Calculated properties

## amorphous Sn39Ga30In26Si5 oxide
r2SCAN+rVV10 results
remark: a learned potential made the glass
mass density: 6.130 g/cc
elastic modulus: 116 GPa
average number of nearest neighbors per cation: 5.37
average nearest-neighbor bond length: 2.031 Å
energy of formation: -1.89 eV/atom

## a-GeAsTe (atomic ratio Ge:As:Te = 30:30:40)
r2SCAN+rVV10 results
remark: a learned potential made the glass
mass density: 5.226 g/cc
elastic modulus: 25.8 GPa
average coordination number Z: 2.95
average nearest-neighbor bond length: 2.591 Å
energy of formation: 0.0756 eV/atom